crystal; symmetry; system; theory; ΔE_sub [eV]
AcAlS3; C2/m, No. 12; As at the S position (next to 2 Al), sublattice concentration 1/18; r2SCAN+rVV10; 3.08